Simulation summary

rutile SnO2, Zn–Zn complex (Zn_Sn–Zn_Sn)
functional: r2SCAN meta-GGA
remark: the host may rearrange around Zn_Sn–Zn_Sn(-1); the host may rearrange around Zn_Sn–Zn_Sn(-2)
double acceptor level (2-/-) above E_v: 0.82 eV

alpha-NdB3O6, N on the O site, at (0.11, 0.11, 0.71), Wyckoff 8f
functional: r²SCAN with HSE06 band edges
remark: 4f levels left out
acceptor level (-/0) above E_v: 2.65 eV
acceptor level (-/0) below E_c: 4.73 eV

ordered Ga0.875Al0.125As (F-43m, #216), antisite As on the Al sublattice
functional: r²SCAN with HSE06 band edges
remark: further charges may be stable
luminescence band width at 300 K for capture of a hole by the defect with charge 0: 0.21 eV

Cs2ReO3Cl3 (Pnma, #62), (100) surface plane, Cs termination above O, from the bulk band edges
functional: r²SCAN+rVV10
ionization potential (IP): 6.28 eV